DFT results

| compound | symmetry | system | theory | remark | result |
|---|---|---|---|---|---|
| gas-phase reaction HfCp2Cl2 + cyclo[OSiH2OSiH2OSiH2] → Hf(OSiH2OSiH2OSiH2Cl)Cp2Cl | - | second reactant: a molecular model of a siloxane ring of three Si; surface modeled: silica | PW6B95-D3(BJ)//ωB97X-D3(BJ) | not checked against measurements | enthalpy change of the reaction at 298 K -11.7 kJ mol⁻¹ |
| gaseous SiBr3I | - | N2 bath gas at 100 Pa, reactant at 10 Pa | unimolecular rate theory on r2SCAN-D4//PBE0-D3(BJ) | the same calculation in ωB97M-V missed its lab check on main-group rates | log10 of the upper-bound overall first-order rate of one-step unimolecular decomposition in s⁻¹ at 100 °C -21.2; log10 of the upper-bound overall first-order rate of one-step unimolecular decomposition in s⁻¹ at 200 °C -13.7; log10 of the upper-bound overall first-order rate of one-step unimolecular decomposition in s⁻¹ at 300 °C -9.0; log10 of the upper-bound overall first-order rate of one-step unimolecular decomposition in s⁻¹ at 400 °C -5.8; T at which k_uni,max = 0.01 s⁻¹ (upper bound, all one-step unimolecular decomposition channels) 590 °C |
| Hf1 Mo2 | P6_3/mmc | r2SCAN lattice parameters and atomic positions | r2SCAN + Boltzmann transport with a constant relaxation time | this method missed its lab check on Hall coefficients for a constant mean free path | ordinary R_H (B ∥ a, B → 0, 295 K) -0.638 ×10⁻¹⁰ m³/C; low-field ordinary R_H (295 K, H ∥ c) 5.28 ×10⁻¹⁰ m³/C; direction-averaged ordinary low-field Hall coefficient R_H at 295 K (negative for electrons) 1.33 ×10⁻¹⁰ m³/C |
| baddeleyite (zirconium oxide) | - | interstitial lithium diffusion, path: the lowest for long-range travel within one plane, charge +1 | DFT (PBEsol) | a rival form or path lies close; not checked against measurements | lowest principal value of the elastic dipole difference, saddle point minus orientation-averaged ground state (positive = expansive) -4.9 eV; intermediate principal value of the saddle-point elastic dipole tensor relative to the orientation-averaged ground state (positive = expansive) 7.7 eV; largest principal value of the saddle-point elastic dipole tensor relative to the orientationally averaged ground-state dipole tensor (positive for lattice expansion) 9.5 eV |
| clean Mo(110) | - | inhibitor layer of (dimethylamino)dimethyl(octyl)silane (bound by SiMe2(nOct)(NMe2) → SiC12H28N* + ½ H2), A = 1.54 nm², θ = 0.7 molecules nm⁻² | r2SCAN+rVV10 | - | fraction of surface area covered by the molecules' vdW spheres 0.52; widest opening diameter 6.3 angstrom; mean z_top of the molecules above the surface 5.5 angstrom |
| W_Sc in Al3Sc(111) (Al/Sc-terminated, site depth 2.6 Å) | - | - | rev-vdW-DF2 | this method missed its lab check on pure metals | E_sub (W replacing Sc, solid W and Sc as references) 1.63 eV; segregation energy ΔE_seg referenced to a like site 4.9 Å beneath the surface (negative values favour this site) -0.42 eV |
| oxygen interstitial defect in a-In-Zn-O, In/Zn = 1/1 | - | relative to (1/2)O2 with E_F at the CB minimum, site whose relaxed q = 0 state is a peroxy group, bonds in Å: first O to Zn 1.96 and In 2.13, second O to Zn 1.92 and In 2.35 | hybrid DFT (HSE06) | a learned potential made the glass; not checked against measurements, and a related check on crystals missed; one site in one model | E_form, charge state 0 0.88 eV; E_form, charge state -2 -0.52 eV |
| Ru(0001) with one hcp-bound O atom per four top-layer Ru atoms (2×2 periodicity) | - | C atom (bonded to 3 H and C) of intact adsorbed Pt(MeCp)Me3, surface coverage 0.99 nm⁻² | r2SCAN+rVV10 | partly dissociated, with a bond stretched by over 18% | shortest C–H bond length 1.09 angstrom; largest bond length d(C–H) 1.10 angstrom; internuclear distance of the carbon-carbon bond 1.49 angstrom; perpendicular height above the outermost heavy atom of the adsorbate-free substrate 3.5 angstrom |